Simulation summary

crystal; space group; case; functional; result
Co2Fe2Ge (0001); #166; 8.2-Å-thick slab; WC; net spin moment 1.58 μB/atom
Mg3Hf3Zr; P63/m; neutral Zr interstitial, 28-atom cell; DFT-PBEsol; average DOS within approximately ±0.4 eV of the Fermi level 0.792 states/eV per atom